Q: What does PBE give for monoclinic Ge2S2SeSn2Te in Pm (Pm chemical order, 22% hetero-pairs) (remark: doubtful: it includes the strain energy of another functional's geometry)?
A: The energy difference ΔE with respect to the Pm arrangement having 67% dissimilar-atom pairs is 0.911 meV per atom.